Calculated properties

Within r2SCAN+rVV10, the band of the bend of CH bonded to two C and Zr (mixed with the rock of CH3 bonded to N; the 3rd highest in wavenumber of 6 such; 2 modes per cell) at the reacting site after the step O-SiMe3* + ZrCp(NMe2)3 → O-Zr(C5H5)(NMe2)2* + SiMe3(NMe2) (earlier: SiMe3(NMe2) binds at O-H and loses NMe2 as HNMe2) on α-cristobalite SiO$_{2}$(101) with a single-silanol density of 4.9 nm⁻² (1.6 nm² per periodic cell) (remark: such values missed their lab check in r2SCAN+rVV10; the product may have lower forms) is found to have a min. harmonic freq. in the band of 1087 cm^-1 and a highest harmonic frequency in the band of 1094 cm^-1.
The band of the antisymmetric N-C stretch of CH3 bonded to N (3 modes per cell) at the reacting site after the step O-H* + Hf(NMe2)4 → O-Hf(NMe2)3* + HNMe2 on β-Si$_{3}$N$_{4}$(0001) (OH: 6.0 nm⁻², NH: 6.0 nm⁻²) (1.5 nm² per periodic cell) was studied in r2SCAN+rVV10 (remark: such values missed their lab check in r2SCAN+rVV10; the product may have lower forms), where its min. harmonic freq. in the band equals 1173 cm^-1, its highest harmonic frequency in the band equals 1180 cm^-1, its harmonic wavenumber ν̃ probed by a surface-normal electric field equals 1173 cm^-1 and its ν̃_harm for in-plane polarised light equals 1179 cm^-1.
Within r2SCAN+rVV10, the band of the bend of SiH bonded to Ge and two Si (2 modes per cell) beside the reacting site before the step BH3(g) → BH2* + H* (at two bonded surface atoms (bare Ge and bare Ge)) on otherwise H-covered Si(110) (1.3 nm² cell) is found to have a min. harmonic freq. in the band of 609 cm^-1 and a highest harmonic frequency in the band of 639 cm^-1.
The band of the bend of OH bonded to two Hf (the higher in wavenumber of 2 such; 2 modes per cell) at the reacting site before the step O-H* + ZrCl4 → O-ZrCl3* + HCl on hydroxylated monoclinic HfO2(-111), with 2.3 terminal OH and 2.3 bridging OH per nm² (1.3 nm² cell) was studied in r2SCAN+rVV10 (remark: such values missed their lab check in r2SCAN+rVV10), where its min. harmonic freq. in the band equals 1079 cm^-1 and its highest harmonic frequency in the band equals 1088 cm^-1.
Within r2SCAN+rVV10, the band of the antisymmetric deformation of CH3 bonded to N (the higher in wavenumber of 2 such; 2 modes per cell) at the reacting site before the step NMe2* + H* → HNMe2 (earlier: HNMe2 dissociates at a bond to H) on clean (111) surface of iridium (1.0 nm² per periodic cell) (remark: such values missed their lab check in r2SCAN+rVV10) is found to have a min. harmonic freq. in the band of 1445 cm^-1 and a highest harmonic frequency in the band of 1464 cm^-1.
Within r2SCAN+rVV10, the band of the antisymmetric deformation of CH3 bonded to Si (mixed with the umbrella of CH3 bonded to N; antisymmetric deformation of CH3 bonded to N; 5 modes per cell) at the reacting site after the step SiMe2(NMe2)2 → SiMe2(NMe2)* + NMe2* on clean α-Al$_{2}$O$_{3}$(0001) surface (1.4 nm² per periodic cell) (remark: such values missed their lab check in r2SCAN+rVV10; other bonds also changed, which the equation doesn't show; the product may have lower forms) is found to have a min. harmonic freq. in the band of 1424 cm^-1 and a highest harmonic frequency in the band of 1458 cm^-1.
Within r2SCAN+rVV10, the band of the W-C stretch of C bonded to O and W (mixed with the skeletal bend at C bonded to O and W; 2 modes per cell) at the reacting site after the step W(CO)6 → W(CO)5* + CO* on clean (110) surface of molybdenum (1.1 nm² per periodic cell) (remark: such values missed their lab check in r2SCAN+rVV10; the product may have lower forms) is found to have a min. harmonic freq. in the band of 420 cm^-1 and a highest harmonic frequency in the band of 426 cm^-1.